Simulation summary

At the PBEsol on rescaled r²SCAN geometries level, interstitial P in TaC in Fm-3m (P takes a site of C and pushes that atom out, under 1 bar of P2, if no compound forms) (remark: not checked against measurements; the small cell strains the interstitial, raising its energy) shows a log10 of the phosphorus solubility (atoms per host atom) at 100 °C of -83.3, a log10 of the phosphorus solubility (atoms per host atom) at 400 °C of -47.9 and a log10 of the phosphorus solubility (atoms per host atom) at 800 °C of -31.5.